We ran DFT (r2SCAN) on In at the Σ5 (310)[001] symmetric tilt grain boundary in bcc Mo (one solute atom per 0.78 nm²) (remark: not checked against measurements) and found that its E(solute at its most stable site on either fracture surface) − E(solute on a substitutional site in bulk Mo) is -2.78 eV.